Computed values

| Formula | Symmetry | Theory | Result |
|---|---|---|---|
| Fr5Br4Cl | Immm | r2SCAN+rVV10 | average electron effective mass 0.34 m0 |
| triclinic NaTc2Br8 | #2 | r2SCAN+rVV10 | density-of-states mass of conduction electrons 4.9 m0; conduction band effective density of states Nc at 300 K 2.7e+20 cm^-3; energy distance to the next-lowest conduction band with the same spin orientation 0.08 eV; hole mass 16 m0; hole DOS mass mdh 11 m0; effective density of states for holes at T = 300 K 9.5e+20 cm^-3 |